Calculated properties

rev-vdW-DF2 gives Sn3Pt2Se10 (space group P-3m1) a volume of 23.8 Å3/atom.

DFT-HSE06 gives Al3B3As4Sb2 (space group P3m1) (remark: doubtful: it includes the strain energy of another functional's geometry) a formation energy per atom of 0.03 eV/atom.

r2SCAN+rVV10 gives Se5 Te1 Ti2 Zr1 (space group No. 156) a computed band gap of 0.00 eV.

PET-MAD-S 1.6 (machine-learned potential) gives HfZr2Ag (space group P4/mmm) a softest optical mode frequency at q = 0 (negative if unstable) of 86.72 1/cm.